Simulation summary

cubic calcium fluoride, Pt at an interstitial site by r2SCAN with HSE06 band edges (remark: a lower state may be missing; spin-orbit coupling matters here, and is left out; less sure for a partly filled d or f shell; an unsure finite-size correction; the host's gap may be too narrow) -> (2+/1+) CTL above the VBM 3.67 eV, (2+/1+) CTL below the CBM 5.78 eV
A-type lanthanum oxide, Zn substitutional on La, charge +2, spin 3/2, about C3v symmetry, nucleus: La with 7 O at 2.32 to 2.78 Å, 5.33 Å from the atom with the most spin, mean of 3 alike by PBEsol on HSE06 geometries (remark: a lower, rearranged state exists; the ground state is unsure; the isotropic part lacks core polarization) -> ¹³⁹La isotropic hyperfine coupling constant -0.43 MHz, axial component T of the ¹³⁹La A-tensor (A∥ = a_iso + 2T) 1.70 MHz
otherwise H-terminated GaN(0001), reaction N2H4(g) + Cl* → N2H3* + HCl(g) (exchange with a surface group; the molecule's H atom bonds to the surface group's Cl atom, and the rest of the molecule stays on the surface) at a surface Ga atom, θ_H = 0.75 ML, neighbouring Ga site occupied by H, cell area 1.05 nm² by r2SCAN+rVV10 (remark: not checked against measurements; the barrier may be largely the molecule's release from another site; the products lie above the transition state; the saddle covers only part of the step) -> forward reaction barrier from the adsorbed state 0.33 eV, ETS relative to separated reactants -1.84 eV, energetic span δE, max(Ej − Ei) with state j after state i, desorption included 2.34 eV
single Ru adatom on Si(100)-(2×1), with one OH and one H on each dimer, and every OH on the same side of the row, surface reaction allowed by r2SCAN+rVV10 (remark: this method missed its lab check; may include a change of the surface itself; an atom lies within the surface; it reacts with the surface, and a lower structure may well be missing) -> adatom binding energy Eb, free-atom reference (positive = bound) 5.76 eV
CoSi2 [Fm-3m], cleavage through a sheet of F on Si sites in the (111) plane, fluorite-type structure, 2.05 F per nm² or 1 per 4 primitive cells of the plane, neutral cell, cut between atomic planes 1.53 Å apart, with Si outermost on both sides by r²SCAN (remark: not checked against measurements) -> change in rigid work of separation per F atom relative to the pure crystal -1.79 eV, ideal cleavage strength (rigid separation) 25.6 GPa, change in peak cohesive stress (σ_max − σ_max,pure)/σ_max,pure -16.8 %
pristine (10-10) facet of β-phase Si3N4, surface Si atom (bonded to 3 N, and to C of the adsorbate; 0.5 Å above the adsorbate-free surface's top heavy atom; one of 2 alike) beside reacted GaMe3 (split into CH3Ga (on N) and 2 × CH3 (on Si)), surface coverage 0.76 nm⁻² by HSE06 ΔSCF on r2SCAN+rVV10 geometries (remark: its lab check passed, but had no case like this; other products may be lower) -> BE(Si 2p3/2) relative to E_vac of the surface prior to adsorption (single-line experimental calibration) 107.53 eV, XPS chemical shift of Si 2p3/2 from the substrate component 0.09 eV
the aqueous cleavage of the In-O bond of In(OH)F(H2O)-OIn(OH)2(H2O) (a cluster model of In2O3) by acid hydrolysis with H3O⁺, 3 further explicit waters, etchant at 1 mol/L, hydrolysis by ωB97M-V/C-PCM//B3LYP-D4 (remark: this method missed its lab check; the metal has fewer neighbors than in many solids, so may react far more easily than its film; the metal may hold too few waters; ωB97M-V's barriers on metals are below measured ones; forms with a further bridge, which can be much lower, were left out) -> maximum Gibbs energy rise from the reactants or any minimum to a later transition state at 25 °C 44.1 kJ/mol, per-bond log10 TST rate (rate in s⁻¹) for 1 M etchant at T = 25 °C 5.1
amorphous multicomponent oxide with In, Ga and Zn cations in a mole ratio of 1:3:2, O atom (bonded to 1 In, 1 Ga and 2 Zn; 3.59 Å from the defect) at an O vacancy (charge 0; the missing O was bonded to 2 Ga and 2 Zn; nearest metals Zn at 1.5 Å, Ga at 1.5 Å, Zn at 2.3 Å, Ga at 2.3 Å and Ga at 3.5 Å) by r²SCAN (remark: such values missed their lab check; a learned potential made the glass) -> oxygen-17 quadrupolar coupling C_Q 3.98 MHz, ηQ 0.42
La_Ti in an amorphous HfO2/amorphous SiO2 stack between TiN(001) electrodes with 1.7 excess O per nm², 0.6 Å from the electrode surface plane at interface 1 (a-HfO2), coordinated by 5 N + 1 O, 8.6×10¹³ cm⁻² by LAK (remark: one site in one model) -> Bader charge of the La atom 1.85 e
hydroxylated monoclinic ZrO2(-111), with 4.5 bridging OH per nm², Si atom (bonded to 3 O and C, and to O of the surface) of intact adsorbed Si(nPr)(OMe)3, coverage 0.75 per nm² by HSE06 ΔSCF on r2SCAN+rVV10 geometries (remark: its lab check passed, but had no case like this; a bond of the surface opens) -> BE(Si 2p3/2) relative to E_vac of the surface prior to adsorption (single-line experimental calibration) 107.35 eV
hydroxylated m-HfO2(001) slab carrying 7.6 bridging OH groups per square nanometre, reaction O-H* + O-BCl2* → (O)2BCl* + HCl (later ligand exchange; following O-H* + BCl3 → O-BCl2* + HCl; the grafted B is bonded to two O of the surface), slab area 1.06 nm² per cell by HSE06-D3(BJ)//r2SCAN+rVV10 (remark: r2SCAN+rVV10 missed its lab check on barriers; a lower path may exist; the initial surface has a lower form; the products lie above the transition state; the saddle covers only part of the step) -> Ea 0.40 eV
near-interface Si dangling bond with two Si neighbours and one O neighbour in Al:HfO2/SiO2/Si(001), 0.4 Å into the Si from interface 4, the lower (001) face of Si against SiO2, total charge 0, reaction: Si• + H2 → Si-H + H by r2SCAN + transition-state theory with a kT/h prefactor (remark: one path at one site in one model; the released atom ends up bonded, not free; an end point may not be fully relaxed; more than one step, with one saddle converged; the path dips below its start; the reactants have a lower arrangement; the same calculation in HSE06 missed its lab check) -> log₁₀ of the forward reaction rate (s⁻¹) including zero-point energy at 125 °C 5.1, log₁₀ of the forward reaction rate (s⁻¹) including zero-point energy at 400 °C 8.5
amorphous multicomponent oxide with In, Ga and Zn cations in a mole ratio of 2:1:1, O atom (bonded to 3 In and 1 Ga; 2.48 Å from the defect) at an O vacancy holding one H (charge -1; as H on metal; the missing O was bonded to 3 In and 1 Zn; nearest metals Zn at 1.7 Å, In at 1.9 Å, In at 2.0 Å, In at 2.4 Å and Ga at 3.7 Å) by LAK on r2SCAN geometries (remark: such values missed their lab check; a learned potential made the glass; it may ionize in a larger cell; metals trap two of the electrons, and in HSE06 such forms are almost never as stable as charge +1) -> oxygen-17 quadrupolar coupling C_Q -1.93 MHz
amorphous InZnO_x (In/Zn = 1/2), Zn atom (bonded to 4 O at 1.96 to 2.05 Å), quenched structure 4, no defects by r²SCAN (remark: such values missed their lab check; a learned potential made the glass) -> C_Q (e²qQ/h) of ⁶⁷Zn 17.0 MHz, ηQ 0.47
amorphous multicomponent oxide with In, Ga and Zn cations in a mole ratio of 2:3:1, In atom (with a share of the trapped electrons; neighbours O at 2.19, 2.19, 2.32 and 2.42 Å; nearest metal Ga at 2.59 Å; 1.88 Å from the defect) at an O vacancy (charge 0; the missing O was bonded to 2 In, 1 Ga and 1 Zn; nearest metals In at 1.9 Å, Ga at 2.2 Å, Zn at 2.4 Å, In at 2.8 Å and Ga at 3.5 Å) by HSE06 ΔSCF on r2SCAN geometries (remark: not checked against measurements; a learned potential made the glass) -> core-electron binding energy shift ΔCEBE of In 3d from the In mean in the defect-free film -0.23 eV
GaAl3P4 [P-43m], Fe substitutional on Al, ordered phase of the alloy by DD-RSH-CAM (remark: this method missed its lab check on levels) -> E_ZPL (electron capture, initial charge 0) 1.28 eV, reorganization energy for electron capture by the q = 0 defect 0.15 eV, average phonon energy for electron capture in charge state 0 45 meV, lower bound on the HR factor for electron capture at charge 0 3.4, classical barrier for nonradiative electron capture in the 0 charge state 2.10 eV, peak photon energy emitted if electron capture by the 0 charge state is radiative 1.13 eV
cubic scandium oxide [Ia-3], vacancy on the Sc sublattice, Sc site, CN = 6 (O), d_avg = 2.12 Å, M = 0 μB (q = -1), 1 μB (q = -2), metastable at q = -2 by r2SCAN + one-dimensional multiphonon theory with HSE06 coupling (remark: one charge is never the lowest (negative U); the carrier changes its orbital on the way; one vibration describes it poorly; from an extrapolated curve; other routes probably dominate; near or past the s-wave limit, so it only shows fast capture; such values missed their lab check badly, and real capture can be far faster) -> direct multiphonon hole capture cross-section at 300 K, charge state -2 5.4e-13 cm²
rutile germanium dioxide, complex of an Al substitutional on Ge and a Ga substitutional on Ge, charge 0, spin 1, about Cs symmetry, nucleus: O with 2 Ge at 1.86 to 1.88 Å and 1 Al at 1.87 Å, 2.62 Å from the atom with the most spin, mean of 2 alike by HSE06 -> spin-up minus spin-down p occupation in the atom's PAW sphere 0.025 electrons
amorphous multicomponent oxide with In, Ga and Zn cations in a mole ratio of 3:2:1, O atom (bonded to 1 In and 2 Ga; 2.74 Å from the defect) at interstitial H (charge -1; as a hydroxyl; nearest metals In at 2.6 Å, In at 2.6 Å, Ga at 2.7 Å, In at 2.7 Å and Ga at 3.0 Å) by r²SCAN (remark: not checked against measurements; a learned potential made the glass; it may ionize in a larger cell; metals trap two of the electrons, and in HSE06 such forms are almost never as stable as charge +1; without the cell's charged background, about 0.2 eV higher per unit of positive charge; with the core hole its sign may differ) -> O 1s binding energy shift in the initial-state approximation, relative to the O mean in the pristine film 0.16 eV, defect-induced initial-state shift in the O 1s binding energy of the same atom -0.37 eV
gaseous MoO2H(iPr-amd)⁻, doublet, anion of: (N,N'-diisopropylacetamidinato)hydridodioxomolybdenum by ωB97X-D3(BJ) -> zero-point energy 7.004 eV
In–As bond cleavage in In(OH)2(H2O)-AsH2 (a cluster model of InAs) by HF in aqueous solution, 4 additional explicit water molecules, 1 M etchant, pathway in which the metal first binds the incoming group by ωB97M-V/SMD//B3LYP-D4 (remark: this method missed its lab check; includes the metal's uptake of water; the metal may hold too few waters) -> electronic energy change on forming the reactant complex from the isolated reactants -106.5 kJ/mol, ΔE_elec of Int1 (incoming non-aqua ligand coordinated to the metal, bond not yet cleaved) relative to infinitely separated reactants -64.8 kJ/mol, electronic energy ΔE of the second TS (transfer of 3 H) measured from the separated reactants 3.4 kJ/mol, electronic energy ΔE of intermediate 2 measured from the isolated reactants, with the bond retained and a new non-aqua ligand on the metal -62.1 kJ/mol, electronic energy of the third saddle point (In-As breaking) relative to the separated-reactant limit -52.6 kJ/mol, product complex (PC) electronic energy relative to infinitely separated reactants -54.3 kJ/mol
a-Y2O3, reaction Y-O + NH3 → Y-NH2 + H-O of one molecule with one Y-O bond, one representative scissile bond (2.21 Å), attacked Y centre bound to 6 O, leaving-group O bound to 4 Y at 94°, 106° and 132° to the scissile bond by transition-state theory on r2SCAN+rVV10 (remark: not checked against measurements; a learned potential made the glass; other bonds change too; the search is unsure in glasses with a metal; the highest of 2 saddles; the attacked bond doesn't fully break; includes a lasting rearrangement of the glass; no tunnelling or back reaction) -> lg r at 400 °C (reaction frequency r per bond in s⁻¹, gas uptake equilibrated at 1 bar) -10.1, lg r at 900 °C (reaction frequency r per bond in s⁻¹, gas uptake equilibrated at 1 bar) -3.6
inward migration of atomic phosphorus at the (111) surface of molybdenum, 1.9 P/nm², surface → subsurface (2.15–4.3 Å), most stable sites by RPBE + harmonic transition-state theory on rescaled rev-vdW-DF2 geometries and vibrations (remark: not checked against measurements; run without spin, though it may be magnetic; the saddle leads to a state with a displaced host atom) -> lg(k/s⁻¹) at 200 °C -47.5, lg(k/s⁻¹) at 300 °C -37.2, lg(k/s⁻¹) at 400 °C -29.9
amorphous InGaZnO4, O atom (neighbours Ga at 1.84 Å (which has 4 O), Zn at 1.91 Å (4 O), Zn at 1.91 Å (4 O); 3.47 Å from the defect) at an O vacancy with one H 4.1 Å away (charge -1; as H on metal; the missing O was bonded to 2 Ga and 1 Zn; the metals nearest to the vacant site are In at 2.0 Å, In at 2.1 Å, In at 2.4 Å, Ga at 2.8 Å and Ga at 3.5 Å) by HSE06 ΔSCF on r2SCAN geometries (remark: not checked against measurements; a learned potential made the glass; it may ionize in a larger cell; metals trap two of the electrons, and in HSE06 such forms are almost never as stable as charge +1; without the cell's charged background, about 0.2 eV higher per unit of positive charge) -> core-electron binding energy shift ΔCEBE of O 1s from the O mean in the defect-free film -0.53 eV